Calculated properties

Q: What does PET-OMAD-S (machine-learned potential) give for AlAgSe2 in P42/m, tetragonal?
A: The energy relative to the I-42d phase is 66.74 meV atom⁻¹.

Task: estimate the PET-OMat-S (machine-learned potential) result for ordered HgS0.5Se0.5 in P-4m2, tetragonal.
Answer: energy relative to the I-42d phase 2.33 meV atom⁻¹

Task: estimate the PET-MAD-S 1.6+D3(BJ) (machine-learned potential) result for CdI2-type GeS2.
Answer: energy relative to the I-42d phase 107.0 meV atom⁻¹

Task: estimate the r2SCAN result for GaAgSe2 in P-4m2, tetragonal.
Answer: energy relative to the I-42d phase 35.01 meV atom⁻¹